First-principles data

With DFT (PBEsol), we obtain for the trigonal SnGe2SeTe2 (11-20) surface (P3m1) (film 6.3 angstroms in thickness) an E_vac − E_CBM of 4.30 eV. With r2SCAN meta-GGA, we obtain for the rock-salt PbSe (0 0 1) surface (Fm-3m) (film 18.5 angstroms in thickness) an E_vac − E_CBM of 3.44 eV. Measurements on PbSe (Fm-3m) find an electron affinity of 4.2 eV. Calculations on a sheet of ScSbSeTe2 (R3m) (2 layers) with LAK (remark: doubtful) yield an E_vac − E_CBM of 3.92 eV. Calculations on the monoclinic ordered Ge0.5Si0.5O2 (0 0 1) surface (P21) (film 14.1 angstroms in thickness) with DFT (PBEsol) yield an E_vac − E_CBM of 5.23 eV. With DFT (PBEsol), we obtain for the monoclinic ZnSnO3 (0 0 1) surface (C2/m) (film 11.8 angstroms in thickness) an E_vac − E_CBM of 6.13 eV. Calculations on the monoclinic ordered Ge0.8Si0.2 (0 0 1) surface (C2/m) (H-capped slab of thickness 5.5 Å) with DFT-LDA yield an E_vac − E_CBM of 3.19 eV. With DFT-LDA, we obtain for the monoclinic PtPdSe2S2 (0 1 0) surface (P21/c) (film 5.6 angstroms in thickness) an E_vac − E_CBM of 5.13 eV. Calculations on the thortveitite-type Y2Si2O7 (1 1 0) surface (film 16.3 angstroms in thickness) with DFT (PBE) yield an E_vac − E_CBM of 2.05 eV. With PBE+D3, we obtain for a sheet of SrFI (P4/nmm) (1 layer) an E_vac − E_CBM of 2.12 eV. With rev-vdW-DF2, we obtain for a 2D sheet of monoclinic HfPtS4 (C2/m) (2L) an E_vac − E_CBM of 5.42 eV. Calculations on a 2D sheet of WTe2 with DFT (PBE) yield an E_vac − E_CBM of 3.58 eV. With TPSS, we obtain for the orthorhombic CsCNS (1 0 0) surface (Pnma) (film 4.1 angstroms in thickness) an E_vac − E_CBM of 1.39 eV. Calculations on the orthorhombic ordered Ga0.8Al0.2P0.2As0.8 (1 0 0) surface (Imm2) (film 4.0 angstroms in thickness) with HSE06@PBE (remark: doubtful: the k-points may have missed a band edge, or a crossing of bands) yield an E_vac − E_CBM of 3.41 eV. Calculations on the (010) surface of TaVO5 (P21/m) (9.3 Å film) with HSE06 hybrid DFT yield an E_vac − E_CBM of 4.78 eV. With r2SCAN meta-GGA, we obtain for the tetragonal HfThSi2O8 (1 0 0) surface (I-4m2) (film 10.3 angstroms in thickness) an E_vac − E_CBM of 2.55 eV. With DFT-LDA, we obtain for a 2D sheet of monoclinic Zr2SnPtS8 (C2/m) (1-layer-thick film) an E_vac − E_CBM of 5.67 eV. Calculations on a sheet of InGaSe2 (R3m) (4 layers) with r²SCAN+D3(BJ) (remark: doubtful) yield an E_vac − E_CBM of 4.08 eV. Calculations on the trigonal AgCuCl2 (11-20) surface (P3m1) (film 5.9 angstroms in thickness) with HSEsol yield an E_vac − E_CBM of 3.78 eV. With DFT (PBE), we obtain for the (110) surface of thortveitite-type Mg2As2O7 (C2/m) (10.3 Å film) an E_vac − E_CBM of 4.50 eV. With DFT (PBE), we obtain for the monoclinic ordered Mg0.5Zn0.5O (0 1 0) surface (C2/m) (film 4.6 angstroms in thickness) an E_vac − E_CBM of 4.31 eV. With DFT (PBE), we obtain for the rhombohedral ordered CdS0.6Se0.4 (11-20) surface (R3m) (film 4.3 angstroms in thickness) an E_vac − E_CBM of 3.90 eV. Calculations on the (11-20) surface of MgS2 (R-3m) (21.9 Å film) with DFT (PBEsol) yield an E_vac − E_CBM of 4.12 eV. With DFT (PBEsol), we obtain for a slab cut parallel to the (001) plane of CaMoO4 (~8 Å thick, outermost O replaced by S) an E_vac − E_CBM of 4.86 eV. With r²SCAN+D3(BJ), we obtain for the (11-20) surface of CuPt-ordered In2AsSb (R3m) (8.9 Å film) an E_vac − E_CBM of 3.95 eV.